Within r2SCAN, monoclinic Fe1 Na1 S4 Ti1 [Cm] (under 2.5 GPa pressure) (remark: doubtful: the cell isn't fully relaxed) is found to have a largest local magnetic moment (spin contribution) of 1.228 μB.
Within PBEsol, hexagonal Cs1 S2 Tb1 [P6_3/mmc] is found to have a largest local magnetic moment (spin contribution) of 5.864 μB.
orthorhombic Br1 Cl5 Fr2 Mn2 [Amm2] (ε_[100] = +0.8%, uniaxial) was studied in HSE06 (remark: not the ground state), where its largest local magnetic moment (spin contribution) equals 4.615 μB.
Within r²SCAN0, trigonal Ba1 Co2 F6 [P-31m] is found to have a largest local magnetic moment (spin contribution) of 2.817 μB.
Within HISS, trigonal Mn1 Ni1 O6 Pd1 [P312] is found to have a largest local magnetic moment (spin contribution) of 2.830 μB.
rhombohedral Cl6 Ni1 Pd1 [R-3] was studied in PBEsol+SOC (remark: not the ground state), where its largest local magnetic moment (spin contribution) equals 1.236 μB and its largest single-atom μ_orb (magnitude) equals 0.118 μB.
tetragonal Cs2 F5 Mo1 [P4/mmm] was studied in r²SCANh (remark: not the ground state), where its largest local magnetic moment (spin contribution) equals 2.575 μB.
rhombohedral C2 Cd1 Ni1 O6 [R-3] ((0001) plane strained biaxially by +1%) was studied in r²SCAN+rVV10, where its largest local magnetic moment (spin contribution) equals 1.715 μB, its strain energy per atom equals 1.531 meV/atom and its mean in-plane stress σ∥ (positive = tensile) equals 2.448 GPa.
cubic Al1 Co1 Mn2 [F-43m] (+1.5% [110]/[001] shear strain) was studied in TASK (remark: doubtful: the run may have ended in a false, metastable or unconverged electronic or spin state), where its largest local magnetic moment (spin contribution) equals 3.772 μB.
Ag2FeSiS4 [Fmm2] was studied in Hartree-Fock, where its largest local magnetic moment (spin contribution) equals 3.776 μB.
rhombohedral F6 Ni1 Sn1 [R-3] (ε_[0001] = -2%, uniaxial) was studied in vdW-DF-C09 (remark: doubtful: it relaxed to a cell whose proportions differ from the given one's by over 8%), where its largest local magnetic moment (spin contribution) equals 1.661 μB, its strain energy per atom equals 0.875 meV/atom and its uniaxial stress (+ tensile, − compressive) equals -1.144 GPa.
monoclinic Br4 Co1 F4 Ni3 [Cm] was studied in HSE06 (remark: not the ground state), where its largest local magnetic moment (spin contribution) equals 2.667 μB.